Simulation summary

- Hf₃SiO₈ in P2/m: SevenNet-l3i5 (machine-learned potential) formation energy -3.2 eV per atom
- RuNi2Ge6 in P-3m1: GGA-PBE formation energy -0.1 eV per atom
- Hf₃ZrC₃N in Pmmm: DFT-LDA (remark: doubtful: it includes the strain energy of another functional's geometry) formation energy -1.4 eV per atom
- SnPtS₂Se₂ in Pm: WC (remark: doubtful: it includes the strain energy of another functional's geometry) formation energy -0.4 eV per atom